Simulation summary

According to binary-encounter-Bethe (BEB) theory on Hartree-Fock orbitals with an ωB97M-V threshold, gaseous ZnMe2(py) (name: dimethyl(pyridine)zinc) (remark: not checked against measurements) has a total electron-impact ionization cross section at 70 eV of 20.7 Å², a total electron-impact ionization cross section at 100 eV of 20.3 Å², a total electron-impact ionization cross section at 200 eV of 16.5 Å², a total electron-impact ionization cross section at 500 eV of 10.1 Å² and a total electron-impact ionization cross section at 1000 eV of 6.24 Å².